At the r2SCAN+rVV10 level, orthorhombic Sn2GeTeSe2 (Pnma) shows an average volume per atom of 27.8 A^3/atom.

At the r2SCAN level, orthorhombic ruthenium disulfide (Pnnm) shows a bulk modulus of 172 GPa.